Formula, Space group, Method, Result, experimental value
scheelite-type O₄SiZr, -, HSE06 hybrid DFT, calculated bandgap 6.0 eV, O4SiZr (amorphous): band gap 6.0 eV
AcAsO, No. 63, r2SCAN meta-GGA, width of the hyperbolic region 1.72 eV; absorptive part ε2 of the interband dielectric function averaged from 800 to 2500 nm 3.7, -
MgGeBr4, R-3m, r²SCAN+rVV10, minimum magnesium–bromine bond distance d_min 2.69 Å; minimum germanium–bromine bond distance d_min 2.80 Å, -
CaP₂SrZn, No. 36, r2SCAN meta-GGA, Pugh's ratio B/G 1.53; speed of longitudinal sound waves 4.97 km/s; sound velocity vT (shear mode) 2.94 km/s; mean sound speed 3.25 km/s; Debye temp. 333 K; minimum lattice contribution to the thermal conductivity 0.71 W/(m·K), -